Computed values

Formula & Space group & System & Theory & Interatomic distance d_N–O from the defect N, averaged over 2 adjacent O atoms [Å] \\
\hline
ordered Hf0.5Zr0.5O2 & Pc, no. 7 & N–Mg complex (N_O–Mg_Hf), C1-symmetry defect of charge +2 at a 3-fold coordinated oxygen site, polar orthorhombic structure with alternating (001) layers of hafnium and zirconium & PBEsol at r2SCAN's lattice & 1.356 \\